Computed values

gaseous ZrH2F, name: fluorodihydridozirconium by G0W0@ωB97X-D3(BJ)//ωB97X-D3(BJ) (remark: not checked against measurements) -> ionisation energy of occupied level 7, counted from the highest, degenerate levels grouped 37.7 eV, ionisation energy of occupied level 8, counted from the highest, degenerate levels grouped 38.4 eV, ionisation energy of occupied level 9, counted from the highest, degenerate levels grouped 39.3 eV
gaseous Ge(OH)(OtBu), name: (tert-butoxo)(hydroxo)germanium by G0W0@ωB97X-D3(BJ)//ωB97X-D3(BJ) -> ionisation energy of occupied level 7, counted from the highest, degenerate levels grouped 13.4 eV, ionisation energy of occupied level 8, counted from the highest, degenerate levels grouped 14.0 eV, ionisation energy of occupied level 9, counted from the highest, degenerate levels grouped 14.3 eV, ionisation energy of occupied level 10, counted from the highest, degenerate levels grouped 14.6 eV, ionisation energy of occupied level 11, counted from the highest, degenerate levels grouped 15.7 eV, ionisation energy of occupied level 12, counted from the highest, degenerate levels grouped 16.3 eV
gaseous CrO3, name: chromium trioxide by G0W0@ωB97X-D3(BJ)//ωB97X-D3(BJ) (remark: not checked against measurements) -> ionisation energy of occupied level 7, counted from the highest, degenerate levels grouped 29.8 eV
gaseous Nb(SiMe3)F4, name: tetrafluoro(trimethylsilyl)niobium by G0W0@ωB97X-D3(BJ)//ωB97X-D3(BJ) (remark: not checked against measurements) -> ionisation energy of occupied level 7, counted from the highest, degenerate levels grouped 14.7 eV, ionisation energy of occupied level 8, counted from the highest, degenerate levels grouped 14.7 eV, ionisation energy of occupied level 9, counted from the highest, degenerate levels grouped 14.8 eV, ionisation energy of occupied level 10, counted from the highest, degenerate levels grouped 14.9 eV, ionisation energy of occupied level 11, counted from the highest, degenerate levels grouped 15.2 eV, ionisation energy of occupied level 12, counted from the highest, degenerate levels grouped 15.3 eV
gaseous Fe(C6H6)(C4H6), name: (benzene)(butadiene)iron by G0W0@ωB97X-D3(BJ)//ωB97X-D3(BJ) (remark: not checked against measurements) -> ionisation energy of occupied level 7, counted from the highest, degenerate levels grouped 12.3 eV, ionisation energy of occupied level 8, counted from the highest, degenerate levels grouped 12.7 eV, ionisation energy of occupied level 9, counted from the highest, degenerate levels grouped 13.1 eV, ionisation energy of occupied level 10, counted from the highest, degenerate levels grouped 13.7 eV, ionisation energy of occupied level 11, counted from the highest, degenerate levels grouped 14.2 eV, ionisation energy of occupied level 12, counted from the highest, degenerate levels grouped 15.2 eV
gaseous CH2NHMe, name: methylaminomethyl radical by G0W0@ωB97X-D3(BJ)//ωB97X-D3(BJ) (remark: not checked against measurements) -> ionisation energy of occupied level 7, counted from the highest, degenerate levels grouped 15.7 eV, ionisation energy of occupied level 8, counted from the highest, degenerate levels grouped 17.2 eV, ionisation energy of occupied level 9, counted from the highest, degenerate levels grouped 20.3 eV, ionisation energy of occupied level 10, counted from the highest, degenerate levels grouped 20.9 eV, ionisation energy of occupied level 11, counted from the highest, degenerate levels grouped 23.0 eV, ionisation energy of occupied level 12, counted from the highest, degenerate levels grouped 28.7 eV
gaseous SiF3I, name: trifluoroiodosilane by G0W0@ωB97X-D3(BJ)//ωB97X-D3(BJ) -> ionisation energy of occupied level 7, counted from the highest, degenerate levels grouped 18.7 eV
gaseous Si(vinyl)3, name: trivinylsilicon by G0W0@ωB97X-D3(BJ)//ωB97X-D3(BJ) (remark: not checked against measurements) -> ionisation energy of occupied level 7, counted from the highest, degenerate levels grouped 13.4 eV, ionisation energy of occupied level 8, counted from the highest, degenerate levels grouped 14.1 eV, ionisation energy of occupied level 9, counted from the highest, degenerate levels grouped 14.8 eV, ionisation energy of occupied level 10, counted from the highest, degenerate levels grouped 15.8 eV, ionisation energy of occupied level 11, counted from the highest, degenerate levels grouped 16.5 eV, ionisation energy of occupied level 12, counted from the highest, degenerate levels grouped 19.0 eV
gaseous Nb(NH2), name: amidoniobium by G0W0@ωB97X-D3(BJ)//ωB97X-D3(BJ) (remark: not checked against measurements) -> ionisation energy of occupied level 7, counted from the highest, degenerate levels grouped 37.4 eV, ionisation energy of occupied level 8, counted from the highest, degenerate levels grouped 38.6 eV
gaseous Ta(NEt2)2, name: bis(diethylamido)tantalum by G0W0@ωB97X-D3(BJ)//ωB97X-D3(BJ) (remark: not checked against measurements) -> ionisation energy of occupied level 7, counted from the highest, degenerate levels grouped 11.1 eV, ionisation energy of occupied level 8, counted from the highest, degenerate levels grouped 12.3 eV, ionisation energy of occupied level 9, counted from the highest, degenerate levels grouped 12.7 eV, ionisation energy of occupied level 10, counted from the highest, degenerate levels grouped 13.1 eV, ionisation energy of occupied level 11, counted from the highest, degenerate levels grouped 13.5 eV, ionisation energy of occupied level 12, counted from the highest, degenerate levels grouped 13.8 eV
gaseous HfF4(py), name: tetrafluoro(pyridine)hafnium by G0W0@ωB97X-D3(BJ)//ωB97X-D3(BJ) (remark: not checked against measurements) -> ionisation energy of occupied level 7, counted from the highest, degenerate levels grouped 14.3 eV, ionisation energy of occupied level 8, counted from the highest, degenerate levels grouped 14.8 eV, ionisation energy of occupied level 9, counted from the highest, degenerate levels grouped 15.1 eV, ionisation energy of occupied level 10, counted from the highest, degenerate levels grouped 15.4 eV, ionisation energy of occupied level 11, counted from the highest, degenerate levels grouped 15.7 eV, ionisation energy of occupied level 12, counted from the highest, degenerate levels grouped 16.1 eV
gaseous Ru(EtCp)2, name: bis(ethylcyclopentadienyl)ruthenium by G0W0@ωB97X-D3(BJ)//ωB97X-D3(BJ) (remark: not checked against measurements) -> ionisation energy of occupied level 7, counted from the highest, degenerate levels grouped 12.1 eV, ionisation energy of occupied level 8, counted from the highest, degenerate levels grouped 12.4 eV, ionisation energy of occupied level 9, counted from the highest, degenerate levels grouped 13.0 eV, ionisation energy of occupied level 10, counted from the highest, degenerate levels grouped 13.0 eV, ionisation energy of occupied level 11, counted from the highest, degenerate levels grouped 13.4 eV, ionisation energy of occupied level 12, counted from the highest, degenerate levels grouped 13.5 eV
gaseous RuOBr4, name: tetrabromooxoruthenium by G0W0@ωB97X-D3(BJ)//ωB97X-D3(BJ) (remark: not checked against measurements) -> ionisation energy of occupied level 7, counted from the highest, degenerate levels grouped 12.7 eV, ionisation energy of occupied level 8, counted from the highest, degenerate levels grouped 13.4 eV, ionisation energy of occupied level 9, counted from the highest, degenerate levels grouped 14.1 eV, ionisation energy of occupied level 10, counted from the highest, degenerate levels grouped 16.2 eV, ionisation energy of occupied level 11, counted from the highest, degenerate levels grouped 16.7 eV, ionisation energy of occupied level 12, counted from the highest, degenerate levels grouped 24.1 eV
gaseous ScCl3(py), name: trichloro(pyridine)scandium by G0W0@ωB97X-D3(BJ)//ωB97X-D3(BJ) (remark: not checked against measurements) -> ionisation energy of occupied level 7, counted from the highest, degenerate levels grouped 12.4 eV, ionisation energy of occupied level 8, counted from the highest, degenerate levels grouped 12.7 eV, ionisation energy of occupied level 9, counted from the highest, degenerate levels grouped 14.4 eV, ionisation energy of occupied level 10, counted from the highest, degenerate levels grouped 15.3 eV, ionisation energy of occupied level 11, counted from the highest, degenerate levels grouped 15.8 eV, ionisation energy of occupied level 12, counted from the highest, degenerate levels grouped 16.3 eV
gaseous BMe2(StBu), name: (tert-butanethiolato)dimethylborane by G0W0@ωB97X-D3(BJ)//ωB97X-D3(BJ) -> ionisation energy of occupied level 7, counted from the highest, degenerate levels grouped 13.6 eV, ionisation energy of occupied level 8, counted from the highest, degenerate levels grouped 13.9 eV, ionisation energy of occupied level 9, counted from the highest, degenerate levels grouped 14.4 eV, ionisation energy of occupied level 10, counted from the highest, degenerate levels grouped 14.8 eV, ionisation energy of occupied level 11, counted from the highest, degenerate levels grouped 15.4 eV, ionisation energy of occupied level 12, counted from the highest, degenerate levels grouped 16.1 eV
gaseous Zr(OMe)4(PH3), name: tetramethoxo(phosphine)zirconium by G0W0@ωB97X-D3(BJ)//ωB97X-D3(BJ) (remark: not checked against measurements) -> ionisation energy of occupied level 7, counted from the highest, degenerate levels grouped 14.1 eV, ionisation energy of occupied level 8, counted from the highest, degenerate levels grouped 14.8 eV, ionisation energy of occupied level 9, counted from the highest, degenerate levels grouped 14.8 eV, ionisation energy of occupied level 10, counted from the highest, degenerate levels grouped 14.8 eV, ionisation energy of occupied level 11, counted from the highest, degenerate levels grouped 15.1 eV, ionisation energy of occupied level 12, counted from the highest, degenerate levels grouped 15.1 eV
gaseous WF3(OH), name: trifluoro(hydroxo)tungsten by G0W0@ωB97X-D3(BJ)//ωB97X-D3(BJ) (remark: not checked against measurements) -> ionisation energy of occupied level 7, counted from the highest, degenerate levels grouped 16.2 eV, ionisation energy of occupied level 8, counted from the highest, degenerate levels grouped 16.3 eV, ionisation energy of occupied level 9, counted from the highest, degenerate levels grouped 17.2 eV, ionisation energy of occupied level 10, counted from the highest, degenerate levels grouped 17.9 eV, ionisation energy of occupied level 11, counted from the highest, degenerate levels grouped 19.8 eV, ionisation energy of occupied level 12, counted from the highest, degenerate levels grouped 32.2 eV
gaseous Ir(thd), name: (2,2,6,6-tetramethyl-3,5-heptanedionato)iridium by G0W0@ωB97X-D3(BJ)//ωB97X-D3(BJ) (remark: not checked against measurements) -> ionisation energy of occupied level 7, counted from the highest, degenerate levels grouped 11.3 eV, ionisation energy of occupied level 8, counted from the highest, degenerate levels grouped 11.9 eV, ionisation energy of occupied level 9, counted from the highest, degenerate levels grouped 13.1 eV, ionisation energy of occupied level 10, counted from the highest, degenerate levels grouped 13.2 eV, ionisation energy of occupied level 11, counted from the highest, degenerate levels grouped 13.3 eV, ionisation energy of occupied level 12, counted from the highest, degenerate levels grouped 13.8 eV
gaseous MoCpH, name: (cyclopentadienyl)hydridomolybdenum by G0W0@ωB97X-D3(BJ)//ωB97X-D3(BJ) (remark: not checked against measurements; a ground state's spin is unsure) -> ionisation energy of occupied level 7, counted from the highest, degenerate levels grouped 10.0 eV, ionisation energy of occupied level 8, counted from the highest, degenerate levels grouped 10.2 eV, ionisation energy of occupied level 9, counted from the highest, degenerate levels grouped 13.5 eV, ionisation energy of occupied level 10, counted from the highest, degenerate levels grouped 13.5 eV, ionisation energy of occupied level 11, counted from the highest, degenerate levels grouped 14.3 eV, ionisation energy of occupied level 12, counted from the highest, degenerate levels grouped 18.0 eV
gaseous SO2(OH), name: hydroxodioxosulfur by G0W0@ωB97X-D3(BJ)//ωB97X-D3(BJ) (remark: not checked against measurements) -> ionisation energy of occupied level 7, counted from the highest, degenerate levels grouped 16.4 eV, ionisation energy of occupied level 8, counted from the highest, degenerate levels grouped 17.0 eV, ionisation energy of occupied level 9, counted from the highest, degenerate levels grouped 17.4 eV, ionisation energy of occupied level 10, counted from the highest, degenerate levels grouped 17.8 eV, ionisation energy of occupied level 11, counted from the highest, degenerate levels grouped 18.7 eV, ionisation energy of occupied level 12, counted from the highest, degenerate levels grouped 19.3 eV
gaseous SiMe3(OAc), name: (acetato)trimethylsilane by G0W0@ωB97X-D3(BJ)//ωB97X-D3(BJ) -> ionisation energy of occupied level 7, counted from the highest, degenerate levels grouped 13.9 eV, ionisation energy of occupied level 8, counted from the highest, degenerate levels grouped 14.2 eV, ionisation energy of occupied level 9, counted from the highest, degenerate levels grouped 14.3 eV, ionisation energy of occupied level 10, counted from the highest, degenerate levels grouped 14.6 eV, ionisation energy of occupied level 11, counted from the highest, degenerate levels grouped 14.6 eV, ionisation energy of occupied level 12, counted from the highest, degenerate levels grouped 15.2 eV
gaseous NbCl, name: niobium monochloride by G0W0@ωB97X-D3(BJ)//ωB97X-D3(BJ) (remark: not checked against measurements) -> ionisation energy of occupied level 7, counted from the highest, degenerate levels grouped 12.2 eV, ionisation energy of occupied level 8, counted from the highest, degenerate levels grouped 23.7 eV, ionisation energy of occupied level 9, counted from the highest, degenerate levels grouped 38.0 eV, ionisation energy of occupied level 10, counted from the highest, degenerate levels grouped 38.8 eV
gaseous RuO3F, name: fluorotrioxoruthenium by G0W0@ωB97X-D3(BJ)//ωB97X-D3(BJ) (remark: not checked against measurements) -> ionisation energy of occupied level 7, counted from the highest, degenerate levels grouped 14.9 eV, ionisation energy of occupied level 8, counted from the highest, degenerate levels grouped 15.0 eV, ionisation energy of occupied level 9, counted from the highest, degenerate levels grouped 16.8 eV, ionisation energy of occupied level 10, counted from the highest, degenerate levels grouped 17.4 eV, ionisation energy of occupied level 11, counted from the highest, degenerate levels grouped 17.5 eV, ionisation energy of occupied level 12, counted from the highest, degenerate levels grouped 17.8 eV
gaseous Mo(CO)4(PH3), name: tetracarbonyl(phosphine)molybdenum by G0W0@ωB97X-D3(BJ)//ωB97X-D3(BJ) (remark: not checked against measurements) -> ionisation energy of occupied level 7, counted from the highest, degenerate levels grouped 14.5 eV, ionisation energy of occupied level 8, counted from the highest, degenerate levels grouped 14.6 eV, ionisation energy of occupied level 9, counted from the highest, degenerate levels grouped 14.6 eV, ionisation energy of occupied level 10, counted from the highest, degenerate levels grouped 15.1 eV, ionisation energy of occupied level 11, counted from the highest, degenerate levels grouped 15.6 eV, ionisation energy of occupied level 12, counted from the highest, degenerate levels grouped 17.8 eV
gaseous ScCl3(CO), name: carbonyltrichloroscandium by G0W0@ωB97X-D3(BJ)//ωB97X-D3(BJ) (remark: not checked against measurements) -> ionisation energy of occupied level 7, counted from the highest, degenerate levels grouped 21.5 eV, ionisation energy of occupied level 8, counted from the highest, degenerate levels grouped 24.2 eV, ionisation energy of occupied level 9, counted from the highest, degenerate levels grouped 37.7 eV
gaseous ReBr3, name: rhenium tribromide by G0W0@ωB97X-D3(BJ)//ωB97X-D3(BJ) (remark: not checked against measurements) -> ionisation energy of occupied level 7, counted from the highest, degenerate levels grouped 11.1 eV, ionisation energy of occupied level 8, counted from the highest, degenerate levels grouped 11.2 eV, ionisation energy of occupied level 9, counted from the highest, degenerate levels grouped 11.6 eV, ionisation energy of occupied level 10, counted from the highest, degenerate levels grouped 11.8 eV, ionisation energy of occupied level 11, counted from the highest, degenerate levels grouped 12.0 eV, ionisation energy of occupied level 12, counted from the highest, degenerate levels grouped 12.3 eV
gaseous As(tBu), name: (tert-butyl)arsenic by G0W0@ωB97X-D3(BJ)//ωB97X-D3(BJ) (remark: not checked against measurements) -> ionisation energy of occupied level 7, counted from the highest, degenerate levels grouped 14.5 eV, ionisation energy of occupied level 8, counted from the highest, degenerate levels grouped 15.2 eV, ionisation energy of occupied level 9, counted from the highest, degenerate levels grouped 15.3 eV, ionisation energy of occupied level 10, counted from the highest, degenerate levels grouped 16.8 eV, ionisation energy of occupied level 11, counted from the highest, degenerate levels grouped 17.4 eV, ionisation energy of occupied level 12, counted from the highest, degenerate levels grouped 19.0 eV
gaseous SiCl(NCO), name: chloro(isocyanato)silicon by G0W0@ωB97X-D3(BJ)//ωB97X-D3(BJ) -> ionisation energy of occupied level 7, counted from the highest, degenerate levels grouped 16.5 eV, ionisation energy of occupied level 8, counted from the highest, degenerate levels grouped 17.9 eV
gaseous WCl5(PMe3), name: pentachloro(trimethylphosphine)tungsten by G0W0@ωB97X-D3(BJ)//ωB97X-D3(BJ) (remark: not checked against measurements) -> ionisation energy of occupied level 7, counted from the highest, degenerate levels grouped 12.4 eV, ionisation energy of occupied level 8, counted from the highest, degenerate levels grouped 12.5 eV, ionisation energy of occupied level 9, counted from the highest, degenerate levels grouped 12.6 eV, ionisation energy of occupied level 10, counted from the highest, degenerate levels grouped 12.8 eV, ionisation energy of occupied level 11, counted from the highest, degenerate levels grouped 13.0 eV, ionisation energy of occupied level 12, counted from the highest, degenerate levels grouped 13.2 eV
gaseous PdO(OH), name: hydroxooxopalladium by G0W0@ωB97X-D3(BJ)//ωB97X-D3(BJ) (remark: not checked against measurements) -> ionisation energy of occupied level 7, counted from the highest, degenerate levels grouped 12.9 eV, ionisation energy of occupied level 8, counted from the highest, degenerate levels grouped 13.0 eV, ionisation energy of occupied level 9, counted from the highest, degenerate levels grouped 13.8 eV, ionisation energy of occupied level 10, counted from the highest, degenerate levels grouped 14.8 eV, ionisation energy of occupied level 11, counted from the highest, degenerate levels grouped 15.3 eV, ionisation energy of occupied level 12, counted from the highest, degenerate levels grouped 15.6 eV
gaseous BMe2, name: dimethylboron by G0W0@ωB97X-D3(BJ)//ωB97X-D3(BJ) (remark: not checked against measurements) -> ionisation energy of occupied level 7, counted from the highest, degenerate levels grouped 15.1 eV, ionisation energy of occupied level 8, counted from the highest, degenerate levels grouped 15.5 eV, ionisation energy of occupied level 9, counted from the highest, degenerate levels grouped 22.5 eV, ionisation energy of occupied level 10, counted from the highest, degenerate levels grouped 23.3 eV
gaseous WF3Cl, name: chlorotrifluorotungsten by G0W0@ωB97X-D3(BJ)//ωB97X-D3(BJ) (remark: not checked against measurements; a ground state's spin is unsure) -> ionisation energy of occupied level 7, counted from the highest, degenerate levels grouped 16.4 eV, ionisation energy of occupied level 8, counted from the highest, degenerate levels grouped 16.9 eV, ionisation energy of occupied level 9, counted from the highest, degenerate levels grouped 17.5 eV, ionisation energy of occupied level 10, counted from the highest, degenerate levels grouped 18.5 eV, ionisation energy of occupied level 11, counted from the highest, degenerate levels grouped 25.8 eV, ionisation energy of occupied level 12, counted from the highest, degenerate levels grouped 36.8 eV